First-principles data

gaseous ZrF(NMe2), name: (dimethylamido)fluorozirconium by G0W0@ωB97X-D3(BJ)//ωB97X-D3(BJ) (remark: not checked against measurements; a ground state's spin is unsure) → binding energy of occupied level 1 (counted from the highest, with levels of like energy grouped) 6.4 eV, binding energy of occupied level 2 (counted from the highest, with levels of like energy grouped) 6.6 eV, binding energy of occupied level 3 (counted from the highest, with levels of like energy grouped) 8.9 eV, binding energy of occupied level 4 (counted from the highest, with levels of like energy grouped) 11.4 eV, binding energy of occupied level 5 (counted from the highest, with levels of like energy grouped) 13.5 eV, binding energy of occupied level 6 (counted from the highest, with levels of like energy grouped) 13.9 eV